Simulation summary

Formula  Space group  System  experiment  Theory  Remark  Result
Y2Sc3N5  R-3m  -1.5% biaxial strain in the (10-10) plane  -  PBEsol  -  computed band-gap energy 0.00 eV
A-type Y2O3  P-3m1  at 5 GPa  Y2O3 (Ia-3) at ambient pressure: band gap 5.6 eV (approximate value)  PBE+SOC  -  computed min. direct gap 4.661 eV
CdScAlTe4  I-4, No. 82  -  -  SevenNet-l3i5 (machine-learned potential)  without LO-TO splitting  highest phonon wavenumber at q = 0 (without LO–TO splitting) 299 cm⁻¹
Rb2TaNbO6  Pmm2, No. 25  pressurized to 10 GPa  -  r2SCAN  doubtful  m_h* (harmonic average over directions) 1.401 m_0
Ga6InN7  R-3m, No. 166  pressurized to 6 GPa  -  BLYP  -  effective mass of electrons 0.23 m_0
AlW6  Fmmm, No. 69  -  -  EAM (force field)  without LO-TO splitting  highest phonon wavenumber at q = 0 (without LO–TO splitting) 270 cm⁻¹
ordered Ge0.5Si0.5O2  Cmmm, No. 65  -  -  PET-MAD-S 1.6 (machine-learned potential)  -  volume per atom 8.5 Å3/atom
TaNbN2  Cm  -  -  PBEsol  -  heat of formation -1.31 eV atom⁻¹